Task: estimate the LDA result for an antimony-for-sulfur substitution (4-fold site) in orthorhombic Bi₂OS₂ (Cmme) (substituted fraction x = 1/12) (remark: doubtful: it includes the strain energy of another functional's geometry).
Answer: substitution energy E_sub 2.0 eV

Q: What does MS-PBEl give for rhombohedral TiMoC (R3m) (remark: doubtful: it includes the strain energy of another functional's geometry)?
A: The formation energy is -0.4 eV per atom.

Q: What does r2SCAN give for the (100) surface of Rh3BSn (I4/mcm) (8.6 Å film)?
A: The WF is 4.4 eV.

Q: What does HSE12s give for a (001)-oriented B19′ NiTi surface (4.6-Å-thick slab)?
A: The WF is 4.0 eV.

Q: What does r2SCAN give for a bromine-for-oxygen substitution (site 4 of 4) in monoclinic Ba₂VO₄ (P2₁/c) (substituted fraction x = 1/16) (remark: doubtful: two programs disagree under PBEsol)?
A: The maximum site-projected spin moment is 1.223 Bohr magnetons.

Q: What does PET-OMat-S (machine-learned potential) give for monoclinic ordered Ga₀.₈Al₀.₂P₀.₆Sb₀.₄ (Cm)?
A: The Debye temperature derived from elastic moduli is 339.0 K.

Task: estimate the PBEsol result for a (110)-oriented cubic MoMnFeAl surface (F4̄3m) (4.1-Å-thick slab).
Answer: surface energy γ 2.7 J/m^2

Q: What does r²SCAN+rVV10 give for a cobalt-for-ruthenium substitution (site 2 of 2) in rhombohedral RuCu₃O₆ (R3̄) (substituted fraction x = 1/4)?
A: The D(E) averaged from about 0.4 eV below to about 0.4 eV above EF is 0.357 states/eV per atom, the spin polarization ratio near the Fermi energy is -30.38 %, the total magnetic moment per cell is 6.99 Bohr magnetons and the maximum site-projected spin moment is 2.745 Bohr magnetons.

Q: What does r²SCAN+D3(BJ) give for Bi substituting for Sn in Cs2SnCl2At2 (I4/mmm) (1 in 5) (remark: doubtful)?
A: The substitution energy E_sub is 1.5 eV.

Q: What does rev-vdW-DF2 give for a (100)-oriented tetragonal SrAu₂Al₂ surface (I4/mmm) (6.5-Å-thick slab)?
A: The D(E) averaged from about 0.2 eV below to about 0.2 eV above EF is 0.510 states/eV per atom.

Q: What does HSE12s give for a neutral carbon interstitial in cubic Mg₂YAg (F4̄3m) (32-atom supercell)?
A: The D(E) averaged from about 0.4 eV below to about 0.4 eV above EF is 0.444 states/eV per atom.

Q: What does PBEsol give for Fe substituting for Mn (12-fold site) in Mn2Ge (I4/mmm) (25% Fe)?
A: The D(E) averaged from about 0.4 eV below to about 0.4 eV above EF is 0.802 states/eV per atom, the spin polarization ratio near the Fermi energy is 1.92 %, the total magnetic moment per cell is 8.839 Bohr magnetons and the maximum site-projected spin moment is 2.546 Bohr magnetons.